With DFT (PBEsol), we obtain for orthorhombic ZrSc2N2 (#71) a resistivity of a square wire of width 8 nm at 300 K of 24.2 uOhm cm.

Calculations on the (111) surface of TiO (Fm-3m) with r2SCAN meta-GGA (remark: perhaps lowered by a distortion) yield a surface formation energy of 0.89 J/m2.

With r2SCAN meta-GGA, we obtain for Sr2Pd3Sb4 (I4/mmm) an atomic volume of 25.1 Å³ per atom.

With r2SCAN meta-GGA, we obtain for Ga4TiO8 (C2/m) a κL along the highest-κ direction at 300 K (r2SCAN, BTE) of 17.17 W/m-K.

With r²SCAN+rVV10, we obtain for monoclinic Mg2Cs2Te3 (#12) an E_f of -1.21 eV atom⁻¹.

Calculations on monoclinic TbOF (#14) with HSE06 hybrid DFT (remark: 4f levels left out) yield a calculated Eg (direct) of 6.66 eV.

With DFT (PBEsol), we obtain for cubic Ni3Y3Sb4 (#220) a K0 of 93 GPa.

Calculations on hexagonal Bi3Gd5 (#193) (gap: HSE06, wavelength: 365, period: 100, width: 30, height: 150) with Meep, on r²SCAN yield an ER of the wire-grid polarizer (WGP) at 365 nm of 28.5 dB and a transmittance of the wire-grid polariser at a wavelength of 365 nm of 65 %.

With r2SCAN meta-GGA, we obtain for monoclinic Zn3Pd5Sr4 (#6) an atomic volume of 22.2 Å³ per atom.

With the Boltzmann equation for a metal (r²SCAN, scaled by Ziman's formula, with PBEsol's spin-orbit correction), we obtain for hexagonal ReTaSi (#189) a phonon contribution to the electrical resistivity at 77 K (Ziman formula) of 28.55 uOhm cm.

Calculations on NdThSb2 (I41/amd) with r²SCAN+rVV10 (remark: 4f moments left out) yield a magnetic moment of 0.00 μ_B/atom.

With MPB, on r²SCAN with the gap of HSE06, we obtain for cubic perovskite PaRbO3 a minimum pitch between two waveguides at 450 nm of 857 nm.

With r2SCAN meta-GGA, we obtain for orthorhombic Au3Y (#59) a magnetic moment of 0.00 μ_B/atom.

With perturbation theory (r²SCAN), we obtain for triclinic In3ZnAsSe4 (#1) a high-frequency dielectric constant used as input to AMSET of 7.6.

With r²SCAN+rVV10, for the best-conducting or the mean polarisation, we obtain for SrIrIn2 (Cmcm) (remark: above a zero of ε1 at 1.50 eV that is too damped to count) an energy ħω_pl of the lowest plasma resonance (highest-conductivity or mean polarisation) of 12.07 eV.

With derived from Berry phases under strain for piezoelectricity (r²SCAN+U, with HSE06's ε∞), we obtain for cubic Cr4FeMgO8 (#216) a piezoelectric sensing figure of merit of a clamped film of 3.0 GV/m.

Calculations on monoclinic InBiS4 (#10) with Boltzmann equation in r²SCAN+rVV10 (remark: without scattering by electrons) yield a ratio of maximum to minimum directional lattice thermal conductivity at 300 K from the Boltzmann transport equation with the r2SCAN functional of 5.74, a lowest directional κL at 300 K (r2SCAN, phonon BTE) of 0.94 W/m-K and a directionally averaged lattice thermal conductivity κL at 300 K from the r2SCAN phonon BTE of 3.61 W/m-K.

Calculations on CoCrO4 (Cmcm) with r²SCAN+U yield a thermal-conductivity-weighted median phonon mean free path Λ50 at 300 K (Boltzmann transport, r2SCAN with Hubbard U) of 29.7 nm and a four-phonon scattering fraction for heat-carrying modes at 300 K from the Boltzmann transport equation with r2SCAN+U of 6.4 %.

With r²SCAN's bands fitted to HSE06's (with spin-orbit coupling), we obtain for Cd4ZnTe5 (I-4) (temperature: 900, bands: hse06, carriers: electrons, doping: 19) a bandgap of the input band structure (HSE06 with SOC) of 1.39 eV.

Calculations on monoclinic TaCoCa2O6 (#11) (temperature: 300) with r2SCAN meta-GGA yield a lattice thermal conductivity along [001] at 300 K obtained by solving the BTE with r2SCAN force constants of 6.70 W/m-K.

With r²SCAN+U, we obtain for the (11-1) surface of LiCrP2O7 (C2) (remark: may be polar) a surface formation energy of 1.28 J/m2.

Calculations on Hf2Se3S3 (Pm) with r²SCAN+D4 yield a magnetic moment of 0.00 μ_B/atom.

Calculations on rhombohedral In3Se2 (#166) with r²SCAN+rVV10, with independent particles yield a 193 nm k value of the film of 1.69, a real part of the film's complex refractive index at 193 nm of 1.19 and a thickness for OD 3 at 193 nm of 66 nm.

With r²SCAN+U, we obtain for monoclinic V5CaO7 (#4) a largest site-resolved magnetic moment of 2.10 μB, a magnetization of 0.00 T and an energetic preference for ferromagnetism over the lowest-lying alternative ordering of -162 meV per magnetic atom.

Calculations on the (10-12) surface plane of hexagonal Fe3Zr2Si (#194) with r2SCAN meta-GGA yield a surface formation energy of 2.38 J/m2.

Calculations on Hf3SnO8 (P2) with PBE0 yield a calculated band-gap energy of 6.28 eV.

With r2SCAN meta-GGA, we obtain for BaCuTeF (P4/nmm) a magnetic moment of 0.00 μ_B/atom.

With r2SCAN meta-GGA, we obtain for rhombohedral Pt3Te2 (#155) a magnetic moment of 0.00 μ_B/atom.

Calculations on triclinic Cu3Ag3P2S8 (#1) (temperature: 300) with HSE06 hybrid DFT yield a HSE06 BTE lattice thermal conductivity κL in the best-conducting direction at 300 K of 0.75 W/m-K, an orientation-averaged phonon thermal conductivity at 300 K excluding phonon-isotope scattering (BTE with the HSE06 hybrid functional) of 0.69 W/m-K, a 4-phonon scattering normalised by total scattering for heat-transporting modes at 300 K (phonon Boltzmann equation, HSE06 hybrid DFT) of 20.7 %, a MFP below which phonons contribute 50% of κ_lat at 300 K (HSE06, BTE) of 44.0 nm, a lattice thermal conductivity along the a axis at 300 K from the Boltzmann transport equation with HSE06 of 0.72 W/m-K and a HSE06-BTE κl ∥ b at 300 K of 0.62 W/m-K.

With r2SCAN meta-GGA, we obtain for the (11-22) surface plane of trigonal AlGeP (#156) a surface formation energy of 1.08 J/m2.

Calculations on monoclinic Y2BaF8 (#12) (temperature: 300) with HSE06 hybrid DFT yield a HSE06 BTE lattice thermal conductivity κL in the best-conducting direction at 300 K of 2.81 W/m-K, an orientation-averaged phonon thermal conductivity at 300 K excluding phonon-isotope scattering (BTE with the HSE06 hybrid functional) of 2.33 W/m-K, a 4-phonon scattering normalised by total scattering for heat-transporting modes at 300 K (phonon Boltzmann equation, HSE06 hybrid DFT) of 12.0 %, a MFP below which phonons contribute 50% of κ_lat at 300 K (HSE06, BTE) of 5.2 nm, a lattice thermal conductivity along the a axis at 300 K from the Boltzmann transport equation with HSE06 of 2.52 W/m-K and a HSE06-BTE κl ∥ b at 300 K of 2.01 W/m-K. Measurements on it find a thermal conductivity of 3.5 W/(m K) (monoclinic, 300 K).

Calculations on orthorhombic V2MnO5 (#63) (temperature: 300) with HSE06 hybrid DFT yield a 4-phonon scattering normalised by total scattering for heat-transporting modes at 300 K (phonon Boltzmann equation, HSE06 hybrid DFT) of 19.1 % and a MFP below which phonons contribute 50% of κ_lat at 300 K (HSE06, BTE) of 23.2 nm.